Q: What does PBEsol give for the lanthanum platinum germanide La₂PtGe₂ (I4₁/amd, no. 141)?
A: The enthalpy of formation is -0.97 eV per atom.